crystal; symmetry; case; method; remark; result
amorphous InGaZnO₄ quenched at 3 K/ps; -; "O atom (neighbours Ga at 1.95 Å (which has 5 O), Zn at 2.04 Å (4 O), In at 2.25 Å (5 O), In at 2.42 Å (6 O); 2.68 Å from the defect) at an O vacancy (charge +1; the missing O was bonded to 3 In and 1 Zn; nearest metals In at 2.1 Å, Zn at 2.2 Å, In at 2.6 Å, In at 3.1 Å and In at 3.3 Å)"; r²SCAN; "not checked against measurements; a learned potential made the glass; it may ionize in a larger cell; this form is never the stable one in HSE06"; "isotropic component of the ¹⁷O hyperfine tensor -88.0 MHz; principal value of A(¹⁷O) with the smallest magnitude -82.0 MHz; ¹⁷O hyperfine principal value (intermediate in magnitude) -83.0 MHz; largest-magnitude principal value of the ¹⁷O hyperfine tensor -99.0 MHz"
(2×2)-O_hcp/Ru(0001) at θ_O = 0.25; -; "surface Ru atom (bonded to H and 9 Ru; 1.2 Å below the adsorbate-free surface's top heavy atom; one of 2 alike) beside reacted SiH3 (split into SiH2 (on O and Ru) and H (on Ru)), coverage 0.99 per nm²"; r2SCAN+rVV10; other products may be lower; "ruthenium–hydrogen bond length 1.93 Å; shortest Ru-Ru bond distance 2.54 Å; longest Ru–Ru bond length 2.73 Å"
bare amorphous Al2O3; -; inhibitor layer of (dimethylamino)trimethylsilane (bound by SiMe3(NMe2) → SiC4H12N* + CH3*), 1.11 nm² cell; rev-vdW-DF2//r2SCAN+rVV10; "r2SCAN+rVV10 missed its lab check on layers' densities and losses; one more molecule would fit; one patch of a glass that a learned potential made"; saturation uptake per unit area, until sites run out or further molecules gain over 0.9 eV less than the first 0.9 molecules per nm²
gas-phase reaction GaMe2(OiPr) + NH3 → GaMe(NH2)(OiPr) + CH4; -; -; r2SCAN-D4//PBE0-D3(BJ); "not checked against measurements; the barrier from the reactants' complex may be much higher"; single-step enthalpy of the transition state relative to separated reactants at 298 K 70.4 kJ/mol
a-In–Ga–Zn–O with cation ratio In:Ga:Zn = 1:3:6; -; "Ga atom (bonded to 4 O; 3.13 Å from the defect) at interstitial H (charge -1; as H on metal; nearest metals Ga at 1.6 Å, In at 2.4 Å, Zn at 2.9 Å, Ga at 2.9 Å and Ga at 3.0 Å)"; r²SCAN; "not checked against measurements; a learned potential made the glass; usually not the lowest form at this charge; without the cell's charged background, about 0.2 eV higher per unit of positive charge; with the core hole its sign may differ"; "Ga 1s BE shift (initial state only) vs. mean Ga BE of the defect-free film 0.33 eV; Ga 1s binding energy shift in the initial-state approximation, relative to the same atom without the defect 0.04 eV"
freestanding HfO₂ membrane with (101) faces and 6 cation layers, derived from the tetragonal P42/nmc polymorph; -; indexed on a 3.6 × 3.6 × 5.2 Å cell, bare, doped with 1 Y for Hf and 1 interstitial H per 45 Å² cell, dopants in the outermost cation layer; r2SCAN+rVV10; "this method missed its lab check; the doped film is only metastable; the doped film is only metastable with the dopants in the middle"; E_seg (vs. film center, negative = favorable) -2.389 eV per Y
3C-SiC; F4̄3m; Au at an interstitial site, charge +1, no free-carrier scattering; PBEsol (partly with r2SCAN force constants) + T-matrix and Boltzmann transport; "the same calculation in r2SCAN missed its lab check on dopants that give free carriers; the defect's scattering is probably a little low; from a small supercell, whose images affect the defect strongly"; "n_defect for a 10% reduction in κ_L at 300 K 1.6e+18 cm⁻³; n_defect for a 50% reduction in κ_L at 300 K 2.4e+19 cm⁻³"
H interstitial close to the Si(111)/SiO₂ interface; -; 2.0 Å into the amorphous SiO2 from interface 2, bonded to 1 O at charge +1, bonded to 1 H at charge -1; HISS; "one site in one model; the defect moves or rebonds away from this site; the same calculation in HSE06 missed its lab check"; "ε(+1/0) − E_VBM, Si 1.04 eV; ε(0/-1) − E_VBM, Si 1.34 eV"
OH-terminated a-WO₃ (4.1 OH/nm²) as a model for tungsten native oxide; -; reaction HfCp(OMe)3 → Hf(C5H5)(OMe)2* + OMe* (HfCp(OMe)3 = (cyclopentadienyl)trimethoxohafnium), 1.46 nm² cell; r2SCAN+rVV10; "this method missed its lab check on barriers; a lower path may exist; one patch of a glass that a learned potential made; other bonds change too"; apparent barrier (transition state vs. separated reactants) -1.58 eV
TiSi₂; Cmcm; V_Ti-V_Si divacancy; PBEsol + transition-state theory with r2SCAN vibrations; "the same calculation in r2SCAN missed its lab check on diffusion in compounds; a lower path may exist"; log10 of the defect diffusion coefficient along the a axis in cm²/s at 300 °C -20.2
the gas-phase oxidative addition Rh(CH2CHCH2)(CO) + Si2H6 → Rh(CH2CHCH2)(SiH3)2(CO); -; -; ωB97X-D3(BJ); the bond is only partly broken in the product; "entropy change of the reaction at 298 K and 1 bar -169.4 J/(mol K); vibrational zero-point term in Δ_rH 8.1 kJ/mol"
gaseous InH2(NEtMe)⁻; -; doublet, anion of: (ethylmethylamido)dihydridoindium; ωB97X-D3(BJ); -; "Hirshfeld charge of the indium atom -0.04 e; Hirshfeld partial charge of each terminal H ligand at the In center -0.22 e; Hirshfeld partial charge on the ethylmethylamino group -0.52 e; Hirshfeld ρ_s(In) 0.74; Hirshfeld spin density on each terminal H of the central In atom 0.07; NEtMe spin population (Hirshfeld) 0.13"